{"formula": "MnCo2Pd", "sg": "P4mm", "xc": "PET-OMat-S (machine-learned potential)", "remark": "without LO-TO splitting", "highest optical phonon frequency at Γ [1/cm]": 251}
{"formula": "SrMgS2", "sg": "R-3m, rhombohedral", "case": "uniaxial [11-20] strain of +1%", "xc": "GGA-PBE", "remark": "without LO-TO splitting", "highest optical phonon frequency at Γ [1/cm]": 270}
{"formula": "hcp Hf", "sg": "P63/mmc", "xc": "GGA-PBE", "remark": "without LO-TO splitting", "highest optical phonon frequency at Γ [1/cm]": 99}
{"formula": "Rb2AuInBr6", "sg": "Fm-3m, cubic", "xc": "GGA-PBE", "remark": "without LO-TO splitting", "highest optical phonon frequency at Γ [1/cm]": 150}
{"formula": "cubic perovskite KSnI3", "sg": "Pm-3m", "xc": "PET-MAD-S 1.6 (machine-learned potential)", "remark": "without LO-TO splitting", "highest optical phonon frequency at Γ [1/cm]": 63}
{"formula": "Ca2PbO4", "sg": "Pbam, orthorhombic", "xc": "GGA-PBEsol", "remark": "without LO-TO splitting", "highest optical phonon frequency at Γ [1/cm]": 538}
{"formula": "AlNiCu", "sg": "P3m1, trigonal", "xc": "EAM (force field)", "remark": "doubtful: it relaxed to a cell whose proportions differ from the given one's by over 8%; without LO-TO splitting", "highest optical phonon frequency at Γ [1/cm]": 250}
{"formula": "CuGaSn2O6", "sg": "Pmm2, orthorhombic", "xc": "MACE-MPA-0 (machine-learned potential)", "remark": "without LO-TO splitting", "highest optical phonon frequency at Γ [1/cm]": 668}
{"formula": "hcp Zn", "case": "ε_biax = +0.75% in the (11-20) plane", "lab value": "unstrained Zn (hcp, P63/mmc): highest zone-centre phonon 4.57 THz (80 K, Γ3+ mode)", "xc": "GGA-PBEsol", "remark": "without LO-TO splitting", "highest optical phonon frequency at Γ [1/cm]": 153}
{"formula": "B2 IrAl", "sg": "Pm-3m", "xc": "vdW-DF-cx", "remark": "without LO-TO splitting", "highest optical phonon frequency at Γ [1/cm]": 292}
{"formula": "AuInTe2", "sg": "R-3m, rhombohedral", "xc": "GGA-PBE", "remark": "without LO-TO splitting", "highest optical phonon frequency at Γ [1/cm]": 112}
{"formula": "HfSSe", "sg": "P2/m, monoclinic", "xc": "PET-OMat-S+D3(BJ) (machine-learned potential)", "remark": "without LO-TO splitting", "highest optical phonon frequency at Γ [1/cm]": 314}
{"formula": "CoAg", "sg": "Cmmm, orthorhombic", "xc": "EAM (force field)", "remark": "without LO-TO splitting", "highest optical phonon frequency at Γ [1/cm]": 248}
{"formula": "ordered CdSe0.5Te0.5", "sg": "P3m1, trigonal", "xc": "PET-OMat-S (machine-learned potential)", "remark": "without LO-TO splitting", "highest optical phonon frequency at Γ [1/cm]": 162}
{"formula": "ZnSnS2", "sg": "Pm", "xc": "GGA-PBEsol", "remark": "without LO-TO splitting", "highest optical phonon frequency at Γ [1/cm]": 294}
{"formula": "Nb3TiSe8", "sg": "C2/m", "xc": "SevenNet-l3i5 (machine-learned potential)", "remark": "without LO-TO splitting", "highest optical phonon frequency at Γ [1/cm]": 260}
{"formula": "Cr2HfCN2", "sg": "I4/mmm", "xc": "MACE-MPA-0 (machine-learned potential)", "remark": "not the ground state; without LO-TO splitting", "highest optical phonon frequency at Γ [1/cm]": 522}
{"formula": "B2 AuCd", "case": "ε_biax = +1.6% in the (001) plane", "xc": "PET-MAD-S 1.6 (machine-learned potential)", "remark": "without LO-TO splitting", "highest optical phonon frequency at Γ [1/cm]": 115}
{"formula": "ordered Sn0.5Ge0.5N", "sg": "P21/c, monoclinic", "xc": "SevenNet-0 (machine-learned potential)", "remark": "without LO-TO splitting", "highest optical phonon frequency at Γ [1/cm]": 646}
{"formula": "Ba2OCl2", "sg": "Ibam, orthorhombic", "xc": "r²SCAN", "remark": "without LO-TO splitting", "highest optical phonon frequency at Γ [1/cm]": 421}
{"formula": "Cu2O", "sg": "Pn-3m", "case": "+3% biaxial strain in the (001) plane", "lab value": "unstrained Cu2O (Pn-3m): highest zone-centre phonon 79 meV (Γ4- (Γ15-) mode)", "xc": "GGA-PBE", "remark": "without LO-TO splitting", "highest optical phonon frequency at Γ [1/cm]": 608}
{"formula": "NaZn4Bi2", "sg": "R-3m, rhombohedral", "xc": "MACE-MPA-0 (machine-learned potential)", "remark": "without LO-TO splitting", "highest optical phonon frequency at Γ [1/cm]": 157}
{"formula": "ordered AlP0.5As0.5", "sg": "P-4m2, tetragonal", "case": "strained +3.6% in shear between [100] and [001]", "xc": "GGA-PBE", "remark": "without LO-TO splitting", "highest optical phonon frequency at Γ [1/cm]": 407}
{"formula": "ZrSnO4", "sg": "Cmmm, orthorhombic", "xc": "r2SCAN+rVV10", "remark": "without LO-TO splitting", "highest optical phonon frequency at Γ [1/cm]": 779}